[r²SCAN] TlNiAsO4 (space group R-3): formation energy = -1.28 eV/atom
[r²SCAN] HfCuGeAs (space group P4/nmm): formation energy = -0.57 eV/atom
[optB86b-vdW] Si2Te (space group Cmcm): formation energy = 0.03 eV/atom
[r²SCAN] fluorite thoria: formation energy = -4.20 eV/atom [experiment: formation enthalpy = -1227.2 kJ/mol]